DFT results

Within r²SCAN, MgZnO2, Pmc2₁ phase, with 6.25% of Zn replaced by Ge (1.3 × 10^21 cm^-3) (ordered alloy, periodic array of neutral dopants, at the undoped r2SCAN lattice, second-lowest competing form, site symmetry m) (remark: not checked against measurements) is found to have an energy relative to the preferred form with site symmetry m of 0.33 eV, a mean nearest-neighbour distance of germanium of 2.106 angstrom, a d_min(Ge–NN) of 2.044 angstrom, a maximum nearest-neighbour distance of Ge of 2.162 angstrom and a Ge off-centering distance of 0.07 angstrom.